Computed values

Within rev-vdW-DF2, H occupying a subsurface interstitial site under the tetragonal MoSi2(110) surface with mixed Mo/Si termination (H coverage 9.3 atoms/nm² (5 per cell), most weakly bound atom at its most stable site 2.15–4.3 Å below the surface, the rest staying adsorbed) (remark: this method missed its lab check on pure metals; reference state: metastable, as a structure with two adatoms bonded lies lower) is found to have an energy relative to H on the surface of 1.23 eV.

Within RPBE on rescaled rev-vdW-DF2 geometries, H absorbed interstitially just beneath the TiSi(210) surface with Si/Ti termination (axes b < c < a, the most weakly bound atom of an adsorbed layer of 10.3 H atoms/nm² (10 per cell), with the others left on the surface, most stable site 2.15 to 4.3 Å deep) (remark: the same calculation in rev-vdW-DF2 missed its lab check on pure metals) is found to have an energy relative to H on the surface of 0.19 eV.